First-principles data

Task: estimate the ωB97M-V/SMD//B3LYP-D4 result for the aqueous cleavage of the Si-O bond of Si(OSiH3)2F-OSiH3 (a cluster model of SiO2) by acid hydrolysis with H3O⁺ (3 further explicit waters, etchant at 1 mol/L, associative path) (remark: this method missed its lab check; probably too high, as the hydronium must stay beside the bond).
Answer: ΔE_el of the Si–O bond-breaking transition state TS3 vs. separated reactants 2.8 kJ mol⁻¹ and electronic energy of the post-reaction complex with respect to the separated reactants -18.4 kJ mol⁻¹

Task: estimate the ωB97M-V/SMD//B3LYP-D4 result for Si–O bond cleavage in Si(OSiH3)F2-OSiH3 (a cluster model of SiO2) by HF2⁻ in aqueous solution (etchant at 1 mol/L, no additional explicit waters, associative path) (remark: this method missed its lab check; with so few waters the separated reactants lie too high, so the etchant seems too reactive).
Answer: ΔE_el of the Si–O bond-breaking transition state TS3 vs. separated reactants -67.9 kJ mol⁻¹ and electronic energy of the post-reaction complex with respect to the separated reactants -90.9 kJ mol⁻¹

Task: estimate the ωB97M-V/SMD//B3LYP-D4 result for Hf–O bond cleavage in Hf(OH)3-OHf(OH)3 (a cluster model of HfO2) by HF2⁻ in aqueous solution (no explicit water beyond the model, etchant concentration 1 mol·L⁻¹, initial binding of the new group at the metal) (remark: this method missed its lab check; includes the metal's uptake of water; the metal may hold too few waters; with so few waters the separated reactants lie too high, so the etchant seems too reactive; forms with a further bridge, which can be much lower, were left out).
Answer: electronic energy change from the separated reactants to transition state 3 (hydrogen transfer) -118.4 kJ mol⁻¹